We ran r2SCAN+rVV10 on the reaction O-H* + Ta(NMe2)5 → O-Ta(NMe2)4* + HNMe2 (first ligand exchange) on non-crystalline SiO2 bearing 4.1 surface OH groups per nm² (periodic cell with a 1.45 nm² cross section) (remark: not checked against measurements; one patch of a glass that a learned potential made) and found that its adsorption energy prior to reaction (negative values indicate binding) is -1.27 eV, its reaction energy from separated reactants to separated products is -1.47 eV, its reaction energy ΔE at the best site sampled, with reactants and products at infinite separation is -1.95 eV, its energy of reaction with all products still adsorbed, relative to the isolated reactants is -1.96 eV and its energy change on desorption of the product molecule (adsorbed → gas) is 0.49 eV.